First-principles data

Compound, Symmetry, System, Functional, Theoretical smallest direct gap [eV]
monoclinic AgSbS16F6, "C2/c, monoclinic", under an applied pressure of 0.5 GPa, r2SCAN+D3(BJ)-ATM, 2.843